formula, system, theory, remark, "E_slab+ads − E_slab − E_ads,free [eV]"
C2H4 adsorbate on a clean amorphous InGaZnO4 substrate, associative (non-dissociative) adsorption at 0.86 nm⁻², ωB97M-V//r2SCAN+rVV10, "not checked against measurements; one small patch, and a learned potential made the glass; a bond of the surface opens", -1.30